formula; space group; case; theory; remark; result
AgF₄Li₃Sr₄Te₄; I4̄2m; under uniaxial strain of -3% in the [110] direction; TASK; doubtful; hole mass (harmonic mean over directions) 0.630 m_e
Au₄Ca₃Nb; P4/mmm; -; r2SCAN meta-GGA; without LO-TO splitting; highest zone-center phonon 199 cm-1
BeAg2GeTe4; Ama2; -; HSE06 hybrid DFT; -; theoretical band gap 0.4 eV
TiSiC2; P63mc; +1.5% uniaxial strain along [11-20], other dimensions held; mBJ; -; electron effective mass 0.85 m_e
Ba₄Br₁₀Ge; I4/m; -; DFT (PBEsol); doubtful; hole mass (harmonic mean over directions) 0.907 m_e
CdCl₆Rh; R3̄; -; r2SCAN meta-GGA; -; "density 3.942 g/cm³; mean distance to the nearest neighbour 2.367 Å; lattice constant a 6.129 Å; lattice constant c 16.62 Å; mean distance from the Cl site to its first shell of neighbours 2.326 Å"
IrAl8; I4/mmm; at 10 GPa; DFT-LDA; -; density of states within about 0.2 eV of the Fermi level 0.415 states/eV per atom
C2H8N4O3; P21/c; at 0.5 GPa; rVV10; -; lowest optical phonon at the zone centre (negative if imaginary) 54.44 cm⁻¹
CsGd₄Rb₃Se₈; R3̄m; -; DFT (PBEsol); -; "shear modulus (Hill average) 22.31 GPa; Young's modulus (Hill average) 55.87 GPa; elastic constant C11 69.66 GPa; elastic constant C12 19.53 GPa; elastic constant C13 23.06 GPa; elastic constant C33 67.25 GPa"
HfLi₂Na₂O₂S₂; C2/m; -; r2SCAN meta-GGA; -; hole mass (harmonic mean over directions) 0.666 m_e
Al₅CoRu₅Ti; I4̄m2; -; rev-vdW-DF2; doubtful: it includes the strain energy of another functional's geometry; formation energy -0.7 eV/atom
AlCu₂Sr₂; R3̄m; -; OFR2; doubtful: it includes the strain energy of another functional's geometry; formation energy -0.2 eV/atom